Calculated properties

* BaAg2Te2 (space group I4/mmm, no. 139): DFT-LDA mean atomic volume 26.9 Å^3/atom
* Nb2Ag (space group Fmmm, no. 69): DFT (r2SCAN) mean atomic volume 17.6 Å^3/atom
* BaRh2Sb2 (space group I4/mmm, no. 139): rVV10 mean atomic volume 25.8 Å^3/atom
* Cd4ZnS4Se (space group R3m, no. 160), +2.4% (0001) biaxial strain: rev-vdW-DF2 mean atomic volume 26.1 Å^3/atom
* Cs2Rb6Te3Se (space group Fmm2, no. 42): DFT (PBEsol) mean atomic volume 49.5 Å^3/atom
* Pt2AgZn (space group P4/mmm, no. 123): r2SCAN+D3(BJ)-ATM mean atomic volume 15.0 Å^3/atom
* Ta2WMo (space group Fm-3m, no. 225): DFT (r2SCAN) mean atomic volume 16.7 Å^3/atom
* Cu3HgAl8 (space group Pm-3m, no. 221): DFT (PBEsol) mean atomic volume 16.7 Å^3/atom